Simulation summary

PBEsol gives Cm3CdO4 (Pm-3m) (remark: not the ground state) a theoretical density of 12.84 g/cm³, a ⟨d_NN⟩ of 2.457 angstrom, a unit-cell edge length a of 4.915 angstrom, an average interatomic distance d_avg between curium and its 6 closest neighbours of 2.457 angstrom and a mean interatomic distance between cadmium and its 6 nearest neighbouring atoms of 2.457 angstrom.
r2SCAN predicts that Co3IrAl3Ga (Pmmm) has a theoretical density of 9.004 g/cm³, a ⟨d_NN⟩ of 2.463 angstrom, a unit-cell edge length a of 2.926 angstrom, a lattice constant b of 4.055 angstrom, a lattice parameter c of 8.078 angstrom and a mean interatomic distance between aluminum and its 8 nearest neighbouring atoms of 2.502 angstrom.